- Hf3Tc2Pd [P4/mmm]: PBEsol modulus of rigidity (G) 83 GPa, Young's modulus of elasticity 216 GPa
- Pb2AsTe4 [C2/m]: r²SCAN+rVV10 bulk modulus B 36 GPa